{"compound": "Bi2AuLu3Tm3", "space_group": "P-62m", "method": "DFT-r2SCAN", "cell volume per atom [Å³/atom]": 26.9}
{"compound": "Na2FeCl4", "space_group": "Pbam", "method": "r2SCAN+U", "total magnetic moment per atom [Bohr magnetons per atom]": 0.00}